Within rev-vdW-DF2, Ir in place of one Mo atom in the top plane of the Mo(110) surface (remark: this method missed its lab check on pure metals) is found to have an energy to replace one molybdenum atom with iridium using the elemental solids as reservoirs of -0.51 eV and an energy of segregation from the corresponding site 4.4 Å deep to this site (negative if favorable) of -0.84 eV.

Within rev-vdW-DF2, substitutional Mo at the Ni site 0.3 Å below the Ni/Si-terminated NiSi(111) surface (c > a > b cell setting, Mo does not stay on the site when relaxed) (remark: this method missed its lab check on pure metals) is found to have an incorporation energy of Mo in place of Ni with respect to crystalline Mo and ferromagnetic crystalline Ni of 1.37 eV and an energy of segregation from the corresponding site 4.0 Å deep to this site (negative if favorable) of -0.05 eV.

one Mo solute atom at a top-plane substitutional site of the Rh(211) stepped surface was studied in RPBE on rescaled rev-vdW-DF2 geometries (remark: the same calculation in rev-vdW-DF2 missed its lab check on pure metals), where its energy to replace one rhodium atom with molybdenum using the elemental solids as reservoirs equals -0.10 eV and its energy of segregation from the corresponding site 4.5 Å deep to this site (negative if favorable) equals 0.72 eV.

a single S_Al defect 1.1 Å beneath the Al-terminated Al3Ta(110) surface (S shifts off the site during geometry optimization) was studied in r2SCAN+rVV10 on rescaled rev-vdW-DF2 geometries (remark: the same calculation in rev-vdW-DF2 missed its lab check on pure metals), where its E_f(S_Al) referenced to H2S(g) − H2(g) and solid Al equals 0.72 eV and its energy of segregation from the corresponding site 4.0 Å deep to this site (negative if favorable) equals -0.92 eV.